First-principles data

Calculations on CsIn3 in I-4m2, tetragonal with derived from G0W0 from r²SCAN (with r²SCAN's spin-orbit coupling added) yield a computed absolute deviation of the G0W0 bandgap with spin-orbit coupling from 0.95 eV of 0.70 eV.
Calculations on LiB3 in I-4m2, tetragonal with derived from G0W0 from r²SCAN (without spin-orbit coupling, for such light atoms) yield a computed absolute deviation of the G0W0 bandgap with spin-orbit coupling from 0.95 eV of 0.47 eV.